Calculated properties

## adsorbed Mn cluster of size n = 4 on Cu(100), most stable isomer lying flat on the surface
r2SCAN+rVV10 results
shortest Mn-Mn distance within the cluster: 2.71 Å
shortest distance to a surface Cu atom: 2.49 Å
net Bader charge on the cluster: 1.57 e
net Hirshfeld spin moment on the cluster: 0.0 μB
adhesion energy against the free cluster frozen in this shape (positive if bound): 9.40 eV